PbSn3Co4Nb4 (P-43m) by rSCAN (remark: doubtful: it includes the strain energy of another functional's geometry) -> alloy formation enthalpy from the F-43m parent compounds NbCoSn and NbCoPb 0.828 meV atom⁻¹